DFT results

Crystal	Space group	System	Theory	Remark	Result
TaB₂	P6/mmm, hexagonal	rhodium at the boron position (RhB)	r2SCAN meta-GGA	-	Bader charge of Rh -1.38 e; magnetic moment of Rh 0 μB; relaxation volume 14.2 Å³; shortest Rh-B distance 1.98 Å
pristine Rh(111)	-	surface Rh atom (bonded to 9 Rh, and to 2 C of the adsorbate; level with the adsorbate-free surface's top heavy atom; one of 3 alike) beside the adsorbed product of the step C5H5* → C5H4* + H* (earlier: Cp is adsorbed alone), coverage = 1.01/nm2	r2SCAN on r2SCAN+rVV10 geometries	the product may have lower forms	Bader charge of Rh (ground state) 0.09 e; Bader charge of Rh (with the core hole, counting its charge) -0.05 e; range of the initial-state Rh 3d5/2 shifts over the like atoms (highest less lowest) 0.20 eV
TiC	Fm3̄m, cubic	rhodium diffusing by the vacancy mechanism, substitutional on the Ti site, paired with V_Ti	r2SCAN meta-GGA	-	Bader charge of Rh (in the lowest state) 0.28 e; magnetic moment of Rh (in the lowest state) 0 μB; relaxation volume (in the lowest state) -2.2 Å³; shortest Rh-C distance (in the lowest state) 2.12 Å
WC	P-6m2	Rh on C's site	r2SCAN meta-GGA	-	Bader charge of Rh -0.71 e; magnetic moment of Rh 0 μB; relaxation volume 14.0 Å³; shortest Rh-W distance 2.30 Å; shortest Rh-C distance 2.48 Å
Ti3SiC2	P63/mmc	Rh migration by the interstitial mechanism	r2SCAN meta-GGA	-	Bader charge of Rh (at the transition state) -1.54 e; magnetic moment of Rh (at the transition state) 0 μB; relaxation volume (at the transition state) 13.4 Å³; shortest Rh-Si distance (at the transition state) 2.24 Å; shortest Rh-Ti distance (at the transition state) 2.44 Å
an extra Rh atom in hydrogenated amorphous silicon carbonitride (SiCN:H) with 21% H	-	charge +1, mean over cells	r2SCAN meta-GGA	the glass is a bond-switching model; the guest binds to a flaw of the glass in some cells	Bader charge of Rh (at the start of migration) -0.10 e; net spin moment (at the start of migration) 1 μB; distance from Rh to its nearest atom (at the start of migration) 1.79 Å; strain energy of the glass (at the start of migration) 3.00 eV
TiSi	Pnma, orthorhombic	rhodium diffusing by the vacancy mechanism, substituting for Si, with an Si vacancy partner, cell setting b < c < a	r2SCAN meta-GGA	-	Bader charge of Rh (at the transition state) -1.23 e; magnetic moment of Rh (at the transition state) 0.01 μB; relaxation volume (at the transition state) 0.2 Å³; shortest Rh-Si distance (at the transition state) 2.38 Å; shortest Rh-Ti distance (at the transition state) 2.46 Å
rhodium interstitial in amorphous Ta₂O₅	-	charge state q = 0, lowest-energy site per supercell, averaged over supercells	r2SCAN meta-GGA	a learned potential made the glass	Bader charge of Rh 0.36 e; net spin moment 1 μB